a-InGaZnO (In:Ga:Zn = 2:3:1), O atom (bonded to 1 In and 2 Ga at 1.82 to 2.36 Å), defect-free quenched configuration #3 | r²SCAN (remark: such values missed their lab check; a learned potential made the glass) | ¹⁷O quadrupole coupling C_Q (eQV_zz/h): 4.40 MHz | quadrupole asymmetry parameter η: 0.35
non-crystalline In-Ga oxide of metal composition In:Ga = 1:5, O atom (bonded to 2 In and 1 Ga; 3.21 Å from the defect) at interstitial H (charge +1; as a hydroxyl; nearest metals Ga at 2.5 Å, In at 2.6 Å, Ga at 2.6 Å, In at 2.6 Å and Ga at 2.7 Å) | HSE06 on r²SCAN geometries (remark: such values missed their lab check; a learned potential made the glass) | ¹⁷O quadrupole coupling C_Q (eQV_zz/h): 5.87 MHz